Computed values

With DFT-r2SCAN, we obtain for F7MgMnNa2 in Imma a magnetization M of 0.36 μB/atom. Calculations on GeIn2Na2S6 in Cc (uniaxial strain ∥ [100]: +2.25%) with DFT (LDA) yield an electron band mass of 0.26 m_0. Calculations on LaSc in P4/mmm (+2% biaxial strain in the (001) plane) with DFT-PBEsol yield a unit cell dimension a of 3.690 angstrom, a cell length c of 4.250 angstrom, a mass per unit volume of 5.275 g/cm³, an average nearest-neighbour interatomic distance of 3.365 angstrom, a shortest center-to-vertex distance in the La coordination polyhedron of 3.365 angstrom and a longest La–neighbour distance in the first coordination sphere of 3.690 angstrom. Calculations on a two-dimensional crystal of Sc2Se2Te (in-plane strain: +3.6%, biaxial) with DFT-PBEsol yield an average nearest-neighbour interatomic distance of 2.709 angstrom, a vertical height h between the lowest and highest atoms of 6.189 angstrom, a shortest center-to-vertex distance in the Se coordination polyhedron of 2.627 angstrom and a longest Se–neighbour distance in the first coordination sphere of 2.627 angstrom. Calculations on AgCl2Cu in P4/mmm with MACE-MPA-0+D3(BJ) (machine-learned potential) yield an elastic stiffness coefficient c44 of 9.19 GPa, a ν (Hill average) of 0.433, a speed of sound (longitudinal, polycrystalline) of 3.505 km s⁻¹, a polycrystalline shear wave velocity of 1.206 km s⁻¹ and an elastic-constant Debye temperature TD of 153.2 K. With DFT-PBE, we obtain for KNaH2Te2 in Pm a unit cell dimension a of 4.659 angstrom, a cell length b of 5.412 angstrom, a cell length c of 7.012 angstrom, a mass per unit volume of 3.058 g/cm³, an average nearest-neighbour interatomic distance of 2.157 angstrom and an angle β between the conventional lattice vectors a and c of 101.3 °. Calculations on Mg2O7Zn5 in R3m (+1% (10-10) biaxial strain, out-of-plane dimension fixed) with rigid-ion Morse (force field) yield a ΔE vs. the undeformed cell of 2.288 meV per atom and an average in-plane stress (tensile positive) of 3.038 GPa. Calculations on Pb3SeO6 in P21/m with DFT (LDA) yield a calculated bandgap energy of 2.00 eV.